PBEsol ΔSCF on r²SCAN geometries predicts that the calcium–hafnium complex (Ca_Al–Hf_Al) in aluminum nitride (charge 0, atom: Ca with 4 N at 2.19 to 2.23 Å, part of the defect) (remark: such values missed their lab check, which had only other elements) has a Ca 2p core-level shift with respect to Ca_Al in the -1 charge state of 0.62 eV.